Crystal; Space group; Case; Method; Remark; Result; experimental value
monoclinic ordered PdSi0.5Ge0.5S3; Cm, no. 8; -; r2SCAN+rVV10; -; "mh* (harmonic average over directions) 1.004 m0; ω_max(Γ) of the simulation cell 551.2 cm-1; energy of mixing ΔE_mix (reference states: PdGeS3 and PdSiS3, both in space group C2/m) 0.929 meV per atom"; -
AuAg2Zn; I4/mmm; -; DFT-PBEsol; -; "ρ × λ (directional average) 8.822 10⁻¹⁶ Ω m²; bulk resistivity × MFP, basal plane 9.106 10⁻¹⁶ Ω m²; ρ0 × λ (∥ c) 8.303 10⁻¹⁶ Ω m²; Poisson's ratio (Voigt–Reuss–Hill average) 0.421"; -
Y2LiSi2; P4/mbm; on the lattice of Y2IrSi2; DFT-HSE06; -; calculated band gap 0.00 eV; -
tetragonal YAu2Ga2; I4/mmm, no. 139; -; DFT (LDA); -; electronic density of states near the Fermi level (within about 0.2 eV) 0.439 states/eV per atom; -
trigonal HfSn2Te6; P-3m1, no. 164; -1% isotropic strain within the (0001) plane; BEEF-vdW; -; atomic volume 34.0 Å3/atom; -
monoclinic ordered Hf0.2Ti0.8S2; C2/m, no. 12; +0.8% isotropic strain within the (001) plane; r2SCAN+rVV10; -; "strain energy per atom 0.875 meV per atom; average in-plane stress (tensile positive) 0.875 GPa"; -
trigonal In2GaAl3Se3S3; P31m, no. 157; -; HSE06+D3; -; "ω_max(Γ) of the simulation cell 412.1 cm-1; energy of mixing ΔE_mix (reference states: GaAlSeS and InAlSeS, both in space group P3m1) 1.958 meV per atom"; -
ε1-Cu3Ge; Pmmn; -0.5% uniaxial strain along [001]; MACE-MPA-0 (machine-learned potential); -; lowest Γ-point phonon frequency excluding acoustic modes (imaginary reported as negative) 84.65 cm-1; -
tetragonal RbNaSe; P4/nmm, no. 129; -; r2SCAN+D4; -; "lowest Γ-point phonon frequency excluding acoustic modes (imaginary reported as negative) 61.51 cm-1; direction-averaged optical dielectric constant 3.556; long-wavelength refractive index n∞ averaged over polarisation directions 1.886; birefringence (ne − no) -0.002"; -
HfMoSn; I4mm; -; PBEsol+DMFT; -; "maximum PM-phase persistent d-shell moment 0.067 μ_B; largest instantaneous d-electron local moment 1.751 μ_B; quasiparticle mass enhancement 1.073"; -
monoclinic ordered Cs0.5Rb0.5KAuSb; Pm, no. 6; -1.5% (001) biaxial strain, out-of-plane dimension fixed; DFT-HSE06; -; calculated direct gap Eg,dir 1.621 eV; -
tetragonal HfNi6Al; P4/mmm, no. 123; -; DFT-r2SCAN; -; resistivity ρ at 300 K 18.2 μΩ cm; -
Sc2InAl2GaN6; Pm; -; DFT-PBEsol; -; "direction-averaged optical dielectric constant 8.139; long-wavelength refractive index n∞ averaged over polarisation directions 2.853"; -
rhombohedral vanadium(IV) selenide; R3m, no. 160; -; r2SCAN+D3(BJ); -; magnetic moment 0.33 Bohr magnetons per atom; -
tetragonal ZnGa2SnAs4; I-42m, no. 121; -; DFT-r2SCAN; doubtful; phonon thermal conductivity κph in the plane normal to c at 300 K 21.91 W/(m·K); -
tetragonal AgGa2AsSe2; I-4m2, no. 119; -; LC-ωPBE; -; calculated direct gap Eg,dir 5.483 eV; -
tetragonal Nb6TaZn; I4/mmm, no. 139; -; DFT-HSE06; without LO-TO splitting; top zone-centre optical mode 221 cm-1; -
orthorhombic Ni4ZnCuAl2; Cmmm, no. 65; -; DFT-r2SCAN; -; E_f -0.42 eV per atom; -
3R-WS2; R3m; -; HSE12s; -; calculated band gap 1.50 eV; optical gap 2.07 eV (3R)
rhombohedral SrThBr6; R-3, no. 148; -; DFT-HSE06; -; lowest Γ-point phonon frequency excluding acoustic modes (imaginary reported as negative) 35.56 cm-1; -
trigonal Mg2In2Se5; P-3m1, no. 164; -; PET-MAD-S 1.6+D3(BJ) (machine-learned potential); without LO-TO splitting; top zone-centre optical mode 311 cm-1; -
TaNb2WO6; R3; -; DFT-PBEsol; -; E_f -2.07 eV per atom; -
CaMgPd2Al2; P-3m1; -; PET-OMAD-S (machine-learned potential); -; lowest Γ-point phonon frequency excluding acoustic modes (imaginary reported as negative) 66.79 cm-1; -
monoclinic Pb2ZnO2Cl2; C2/m, no. 12; -; rVV10+U; -; ω_max(Γ) of the simulation cell 549.9 cm-1; -